Crystal & Case & Functional & Remark & Average reaction energy per adsorbate (uncoated surface and gas as reference, negative = favourable) [eV] \\
\hline
4H-SiC (0001) bearing a single OH on each uppermost Si atom & ordered monolayer of the aminosilane C11H19NSi (O-H* + R-SiMe2(NMe2) → O-SiMe2R* + HNMe2, R = benzyl), 2.04 molecules per nm², 1 per cell & BEEF-vdW on rev-vdW-DF2 geometries & not checked against measurements; on the hexagonally stacked one of this polytype's two terraces & -0.38 \\
bare GaN(10-10) & ordered monolayer of the phosphonic acid C12H11O3P (R-PO(OH)2 → RPO3H* + H*, R = biphenyl-4-yl, H* on a surface anion), 3.04 molecules per nm², 1 per cell & BEEF-vdW on rev-vdW-DF2 geometries & not checked against measurements; protons moved, so the layer isn't quite the equation's product & -5.35 \\